InAlSe2 (R3m), (11-20) surface, 3.7 Å film | DFT (PBEsol) | electron affinity (EA) 4.83 eV
ZnBa₂O₃ (C2/c, #15), P_O (site 3 of 4), substituted fraction x = 1/12 | r2SCAN0 | calculated highest occupied to lowest unoccupied eigenvalue gap 2.191 eV | net spin magnetic moment per cell 1 μ_B | largest on-site spin moment 0.356 μ_B
Ga₄BAs₅ (R3m, #160), neutral V_B, 40-site supercell, all Δμ = 0 relative to the elemental phases | DFT-LDA (remark: doubtful: it includes the strain energy of another functional's geometry) | formation energy 0.16 eV
Pd₄Te(001) surface (P4̄2₁c, #114), 11.5 Å thick layer | DFT (r2SCAN) | electron work function 4.71 eV
Ti₂HfO₆ (P1, #1), neutral V_O (site 1 of 6), 36 atoms/cell | PBEsol0 | calculated widest gap in the density of states around EF 2.749 eV | calculated highest occupied to lowest unoccupied eigenvalue gap 2.454 eV | net spin magnetic moment per cell 2 μ_B | largest on-site spin moment 0.676 μ_B
Ga₆Rh₄Sr (P6̄m2, #187) | HSE12s | electronic density of states near the Fermi level (within about 0.4 eV) 0.347 states/eV per atom
PtCs₂Cl₄ (P4/mmm, #123), neutral V_Cl, 28-site supercell, all Δμ = 0 relative to the elemental phases | DFT (r2SCAN) | formation energy 3.03 eV
Al₂InAs₂Sb (P3m1, #156), Sn_As (site 3 of 4), substituted fraction x = 1/12 | r2SCAN+SOC (remark: doubtful: it includes the strain energy of another functional's geometry) | substitution energy E_sub 1.81 eV
Pt7In (Fm-3m) | DFT (r2SCAN) | electronic density of states near the Fermi level (within about 0.4 eV) 0.974 states/eV per atom
PtTiZrHfS₈ (P2/m, #10) | r2SCAN+D3(BJ) (remark: doubtful: the cell and its end members may not have kept one structure) | ΔH_mix relative to Zr₂TiPtS₈ (P2/m) and Hf₂TiPtS₈ (P2/m) 0.301 meV atom⁻¹
Sc6AsS5 (C2/m) | vdW-DF2 | electronic density of states near the Fermi level (within about 0.4 eV) 0.622 states/eV per atom
Rb2PdBr4Cl2 (I4/mmm), neutral Cl vacancy, 36-atom cell | TASK | calculated widest gap in the density of states around EF 0.680 eV | calculated highest occupied to lowest unoccupied eigenvalue gap 0.680 eV
Bi₃Ba₇O₂ (I4/mmm, #139), Sn_Bi (9-fold site), substituted fraction x = 1/6 | BEEF-vdW (remark: doubtful: it includes the strain energy of another functional's geometry) | substitution energy E_sub 0.34 eV
GaAg₂SrSi (I4mm, #107) | SOGGA | formation energy per atom -0.34 eV atom⁻¹
AuCo₂Sc₄, (0001) film, slab thickness of about 14 Å, indexed in the ordered cell, Sc atoms nearest the surface replaced with Zr | hybrid DFT (HSE06) | calculated electronic band gap 0.00 eV
ordered InP₀.₅As₀.₅(110) surface (Pmn2₁, #31), 8.2 Å thick layer | hybrid DFT (HSE06) | nearest-neighbor distance averaged over all atoms 2.572 Å | film thickness t from the outermost nuclear positions 6.927 Å | min. internuclear distance 2.448 Å
Nb₂AlLaO₈ (P2, #3) | SevenNet-l3i5+D3(BJ) (machine-learned potential) | cell volume per atom 12.2 Å^3/atom
Sn₂ZnNa₂S₆ (Fdd2, #43) | CAM-B3LYP | calculated widest gap in the density of states around EF 5.635 eV | calculated highest occupied to lowest unoccupied eigenvalue gap 5.635 eV; vs lab value: band gap = 2.71 eV (orthorhombic)
AlY₂(001) surface (Pnma, #62), 4.7 Å thick layer | mBEEF | electron work function 3.18 eV
ordered MoS₀.₅SeTe₀.₅ (P6̄m2, #187) | r2SCAN+D3(BJ) | calculated highest occupied to lowest unoccupied eigenvalue gap 0.194 eV
GaTi₅Sb₂(101) surface (I4/mcm, #140), 9.2 Å thick layer | DFT (r2SCAN) | electronic density of states near the Fermi level (within about 0.2 eV) 1.017 states/eV per atom
AuIr₂La₃Mg₃(101̄0) surface (P6̄2m, #189), 19.6 Å thick layer | SOGGA | electron work function 2.44 eV
BiCaO₂I (I4mm, #107) | DFT-LDA | cell volume per atom 20.4 Å^3/atom
Hf₄CaS₈ (R3̄m, #166), Nb_Hf (site 1 of 2), substituted fraction x = 1/8 | DFT (r2SCAN) (remark: doubtful) | substitution energy E_sub 1.70 eV
PtIr₃ (P4/mmm, #123), Ni_Pt, substituted fraction x = 1/8 | DFT (r2SCAN) | lattice parameter a 2.724 Å | lattice constant c 7.737 Å | mean distance between the dopant and its 12 nearest neighbours 2.726 Å | relative variation of the volume per atom -0.862 %
HfGeSiN₄ (I2₁2₁2₁, #24), Sb_Si, substituted fraction x = 1/4 | optB86b-vdW (remark: doubtful: it includes the strain energy of another functional's geometry) | substitution energy E_sub 5.74 eV
Sn₃Au₃Ca(110) surface (P2₁/m, #11), 8.0 Å thick layer | DFT (PBEsol) | electron work function 3.92 eV
In₅TiSc₄ (P4/mmm, #123) | DFT (PBEsol) | spin polarization near EF 29.93 % | polycrystalline shear modulus in the Voigt-Reuss-Hill approximation 46.85 GPa | Young's modulus E in the Hill approximation 117.7 GPa | elastic stiffness c11 122.9 GPa | elastic stiffness c12 52.21 GPa | elastic stiffness c13 62.02 GPa
Cu₅Mg (P6/mmm, #191), neutral V_Mg, 36 atoms/cell | DFT-LDA | electronic density of states near the Fermi level (within about 0.4 eV) 0.312 states/eV per atom
A15 IrNb₃, As_Ir, substituted fraction x = 1/8 | DFT (r2SCAN) | electronic density of states near the Fermi level (within about 0.4 eV) 0.696 states/eV per atom
SrLaCuTe3 (P21/m) | DFT (PBEsol) | cell volume per atom 31.8 Å^3/atom
Pt₄TiS₃Se₇ (P3m1, #156), neutral Se_S (site 3 of 3), 45-site supercell, all Δμ = 0 relative to the elemental phases | rVV10 | formation energy 0.10 eV